Task: estimate the r2SCAN result for interstitial O at the Σ3 (112)[1-10] symmetric tilt grain boundary in fluorite CoSi2 (most stable interstitial site, solute coverage of 1 atom per 1.04 nm²) (remark: not checked against measurements).
Answer: energy change on segregation from an interstitial site in bulk CoSi₂ (negative if energetically favourable) -1.28 eV